Calculated properties

We ran ωB97M-V//ωB97X-D3(BJ) on the gas-phase dissociation InMe(NEt2)⁻ → InMe⁻ + NEt2 (remark: not checked against measurements) and found that its D(0 K) is 2.53 eV.

We ran LDA on r2SCAN+rVV10 geometries on a free-standing (101) film of 5 cation layers cut from tetragonal (P42/nmc) ZrO2 (indexed on a 3.6 × 3.6 × 5.2 Å cell, with 4 H2O taken up on each face per 45 Å² cell) (remark: not checked against measurements) and found that its energy with respect to the bulk monoclinic (P21/c) phase and isolated H$_{2}$O at 0 K is -129.9 meV per cation and its polymorph energy of the bulk from which the slab was cut, measured from the monoclinic (P21/c) bulk is 54.7 meV per cation.

When N on O's site in Si2N2O [Cmc21] (in its lowest form at each charge) is calculated with HSE (remark: the supercell may bias an open shell's anisotropy; not checked against measurements), the shift of the defect formation energy on -1.5% hydrostatic volume change, q = +1, Fermi level pinned at the valence band maximum is 22 meV, the shift of the defect formation energy on +1.5% hydrostatic volume change, q = +1, Fermi level pinned at the valence band maximum is -33 meV, the change in defect formation energy at -2% biaxial strain in the (001) plane for charge state +1, with the Fermi level at the VBM is 11 meV, the change in defect formation energy at +2% biaxial strain in the (001) plane for charge state +1, with the Fermi level at the VBM is -107 meV, the change in defect formation energy at -1% strain under uniaxial stress along [100], charge state +1, Fermi level at the VBM is -14 meV and the change in defect formation energy at +1% strain under uniaxial stress along [100], charge state +1, Fermi level at the VBM is 10 meV.

We ran PBEsol ΔSCF on r2SCAN+rVV10 geometries on an O atom (in ClMoO2; bonded to Mo) of the adsorbed product of the step N-H* + MoO2Cl2 → N-MoO2Cl* + HCl on aminated (001)-oriented monoclinic HfO$_{2}$ with surface densities of 3.8 nm⁻² for bridging NH$_{2}$ and 3.8 nm⁻² for bridging OH (coverage 0.95 per nm²) (remark: not checked against measurements; the surface is metastable, as it has a lower form; the product may have lower forms) and found that its ΔE$_{B}$(O 1s) relative to Mo-bonded O in MoO$_{2}$Cl$_{2}$ gas is -3.28 eV.

When the gas-phase reaction CH3C(O)CHCCH2 → CH3CO + CH2CCH is calculated with a collision-limit estimate on ωB97M(2)//PBE0-D3(BJ) with Lindemann falloff (remark: not checked against measurements), the log10 of the upper limit to the rate constant in s⁻¹ at 300 °C in 100 Pa of N$_{2}$ is -9.5.

We ran HSE on an interstitial H atom neighboring a F atom occupying an O lattice site in magnesium oxide (in its lowest form at each charge) (remark: the pair may not be bound; not checked against measurements) and found that its ΔV$_{rel}$ (q = +2, E$_{F}$ = E$_{V}$) is 8.3 Å3, its trace of the relaxation volume tensor for q = +2, E$_{F}$ at the CBM is 29.0 Å3, its min. slope of formation energy vs. (001) biaxial tensile strain across orientational variants of the defect, q = +2, E$_{F}$ = VBM is -122 meV/%, its largest (most positive) strain derivative of the formation energy among defect orientations, (001) biaxial tension, charge state +2, Fermi level at the valence band maximum is -117 meV/%, its rate of change of the formation energy with uniaxial-stress tensile strain along [110], q = +2, Fermi energy at the valence band edge, lowest value over orientations is -77 meV/% and its strain coefficient of the formation energy (tension positive) for uniaxial loading along [110] with free lateral relaxation, most positive over orientations, charge +2, Fermi level at E$_{V}$ is -37 meV/%.

When the reaction 2/3 Al(CH3)3(g) + MoO2Br2(g) → Mo(s) + 2/3 AlBr3(g) + 2 CO(g) + 3 H2(g) is calculated with ωB97M(2) with measured sublimation enthalpies (remark: the same calculation in ωB97M-V missed its lab check), the enthalpy change of the reaction at 298 K is 1.10 eV.

When polar orthorhombic (Pca21) HfO2 with Sr on 3.12% of the cation sites and compensating vacancies on 1.56% of the O sites (stress-free, one quasi-random Hf31SrO63 cell, uniform polarization reversal through the tetragonal structure) is calculated with r²SCAN (remark: not checked against measurements), the polarization switching barrier is 75.0 meV per formula unit, the energy of the polarization-reversed state with respect to the starting state, for a fixed dopant arrangement is 28.1 meV per formula unit and the spontaneous polarization P$_{s}$ (half the switched charge along c) is 47.4 μC/cm2.

When an isolated pair of neutral In and Bi atoms (lowest electronic state found, classical scattering by the repulsive part of the potential, by centre-of-mass energy) is calculated with scalar-relativistic PBE0 (remark: not checked against measurements), the σ$_{MT}$(E = 100 eV) is 5.88 Å², the σ$_{MT}$(E = 300 eV) is 3.92 Å², the σ$_{MT}$(E = 1000 eV) is 2.29 Å² and the σ$_{MT}$(E = 3000 eV) is 1.28 Å².

When the band of the bend of OH bonded to Si (3 modes per cell) at the reacting site before the step O-H* + HfCl4 → O-HfCl3* + HCl on Si(100)-2×1 saturated with one OH and one H per dimer (OH groups aligned on one side of the row) (1.2 nm² cell) is calculated with rev-vdW-DF2 (remark: not checked against measurements), the out-of-plane IR intensity per cell is 85 km/mol.

When interstitial Mo in ferroelectric LiTaO3 [R3c] is calculated with r²SCAN (remark: the guest may have taken a host atom's site), the minimum Mo–O interatomic distance in charge state +6 is 1.82 Å, the minimum Mo–O interatomic distance in charge state +5 is 1.82 Å, the minimum Mo–O interatomic distance in charge state +4 is 1.95 Å, the minimum Mo–O interatomic distance in charge state +3 is 2.09 Å and the minimum Mo–O interatomic distance in charge state +2 is 2.13 Å.

When an isolated Co⁰–Hg⁰ atom pair (lowest electronic state found, classical scattering by the repulsive part of the potential, by centre-of-mass energy) is calculated with scalar-relativistic MP2 (remark: not checked against measurements; less sure, as one determinant describes the pair poorly; far from CCSD(T), as second order isn't enough), the σ$_{MT}$(E = 100 eV) is 4.63 Å² and the σ$_{MT}$(E = 300 eV) is 2.91 Å².

We ran a collision-limit estimate on CCSD(T)//PBE0-D3(BJ) on the gas-phase reaction Ge(SH)4 → Ge(SH)3 + SH (remark: not checked against measurements) and found that its upper limit of log10 k∞ (k∞ in s⁻¹) at 200 °C is -15.2, its upper limit of log10 k∞ (k∞ in s⁻¹) at 300 °C is -9.4 and its upper limit of log10 k∞ (k∞ in s⁻¹) at 400 °C is -5.3.

When the surface reaction Ti(CH$_{3}$)Cl$_{3}$(ads) + H(ads) → TiCl$_{3}$(ads) + CH$_{4}$(ads) on γ-TiAl(110), Al-terminated is calculated with rev-vdW-DF2 (remark: a much lower path may exist), the TS Ti···C distance (bond cleavage) is 2.28 Å, the C···H distance in the TS geometry (bond making) is 1.59 Å, the transition-state imaginary-mode wavenumber with immobile slab atoms, sign dropped is 783 cm^-1, the net Bader charge on the adsorbate in the activated complex is -1.67 e and the ΔZPE‡ (forward) is -0.03 eV.

When an interstitial H atom in β-silicon nitride [P6$_{3}$/m] (charge -1, Cs symmetry, local vibrational mode: the highest of 3) is calculated with r²SCAN, the ω$_{harm}$ is 2077 cm^-1 and the wavenumber ν̃ in the harmonic approximation for ²H on the defect's H site is 1493 cm^-1.

We ran rev-vdW-DF2//r2SCAN+rVV10 on the reaction O-H* + NiCp2 → O-Ni(C5H5)* + CpH (first ligand exchange) on α-cristobalite SiO2(101) with 4.9 single silanols per nm² (1.63 nm² cell) (remark: not checked against measurements; its electronic state is in doubt) and found that its pre-desorption reaction energy, from separated reactants to adsorbed products is -0.13 eV and its desorption energy of the gaseous product is 0.70 eV.

When the SiH$_{3}$SiH$_{2}$SiH$_{2}$ adsorbate on a tetragonal MoSi$_{2}$(112) slab with Si termination and a pre-existing Si adlayer of 16.9 atoms/nm² (1.24 nm² cell) is calculated with rev-vdW-DF2 (remark: this method missed its lab check on clean surfaces; the surface itself rearranges; the layer rearranges into a lower form than its reference; the layer has a lower arrangement that the search missed), the E$_{f}$ (vs. SiH$_{4}$(g), H$_{2}$(g)) is -1.07 eV and the adsorption energy relative to that on the clean surface (positive = destabilized) is -0.04 eV.

When Ir interstitial in a-Al$_{2}$O$_{3}$ (charge +2, Fermi level at mid-gap, mean over cells' lowest sites) is calculated with r2SCAN+rVV10 on r2SCAN geometries (remark: not checked against measurements; a learned potential made the glass; the glass settled further in some cells), the solution energy referenced to bulk Ir is 4.72 eV and the solution energy relative to a free Ir atom is -2.86 eV.

We ran LAK + Boltzmann transport with a constant relaxation time on Cu$_{2}$SrSb$_{2}$ [P4/nmm] (r2SCAN structure) (remark: the same calculation in r2SCAN missed its lab check on Hall coefficients for a constant mean free path; so anisotropic that a polycrystal's value can lie far from the mean) and found that its initial slope dρ_H/dB of the ordinary Hall resistivity for B ∥ a at 295 K (negative if electron-like) is 5.84 ×10⁻¹⁰ m³/C, its R$_{H}$ (ordinary, B → 0, B ∥ c, T = 295 K, negative if electron-like) is 1.38 ×10⁻¹⁰ m³/C and its ordinary R$_{H}$ at 295 K (low-field limit, directional average, negative if electron-like) is 4.36 ×10⁻¹⁰ m³/C.

When the Pt(CH$_{2}$CHCH$_{2}$) adsorbate on Pt(111) is calculated with r2SCAN+rVV10//rev-vdW-DF2 (remark: the same calculation in rev-vdW-DF2 missed its lab check), the formation energy E$_{f}$ with respect to solid platinum and gaseous CH$_{4}$ and H$_{2}$ is 2.55 eV.

We ran DD-RSH-CAM on a Ta atom occupying an Al lattice site in Al$_{7}$GaN$_{8}$ [Cm] (an ordered alloy, on the 4b site with 4 N neighbours at a mean 1.89 Å) (remark: spin-orbit coupling matters here, and is left out; less sure for a partly filled d or f shell; a charge may not be stable) and found that its trap level E$_{t}$ − E$_{v}$ (-/0) is 5.79 eV, its trap depth E$_{c}$ − E$_{t}$ (-/0) is 0.20 eV, its trap level E$_{t}$ − E$_{v}$ (2-/-) is 5.97 eV and its trap depth E$_{c}$ − E$_{t}$ (2-/-) is 0.01 eV.

When the sublimation Zn2(C9H18NO)2(Et)2(s) → Zn2(C9H18NO)2(Et)2(g) (C9H18NO has SMILES CC1(C)CCCC(C)(C)N1[O-]) (molecular crystal, space group C2/c, 2 formula units per primitive cell) is calculated with rev-vdW-DF2 (remark: this method missed its lab check on differences between like compounds; this functional's sublimation energies depend on the pseudopotentials), the static energy of sublimation ΔE$_{sub}$, phonons and molecular vibrations excluded is 149.9 kJ mol⁻¹, the heat of sublimation at 298 K (approximated as static energy − 2RT) is 145.0 kJ mol⁻¹, the rigid-molecule static sublimation energy (in-crystal molecular geometry) is 154.0 kJ mol⁻¹ and the energy change on relaxing an isolated molecule from its crystal geometry is -4.0 kJ mol⁻¹.

We ran r2SCAN+rVV10 on Gd-doped wurtzite GaN with Gd on 33.3% of cation sites ((0001) film at +1% biaxial strain, one quasi-random Ga32Gd16N48 cell) (remark: not checked against measurements) and found that its unit-cell edge length a is 3.438 Å and its c-axis length is 5.299 Å.

We ran rev-vdW-DF2 on CH$_{2}$C(CH)N adsorbed on the Si-terminated TaSi$_{2}$(10-12) surface and found that its q$_{ads}$ (Bader) is -2.62 e, its work function shift on adsorption at 1 adsorbate per 1.53 nm² is -0.32 eV and its ω$_{max}$ of the adsorbate (harmonic) is 3039 cm^-1.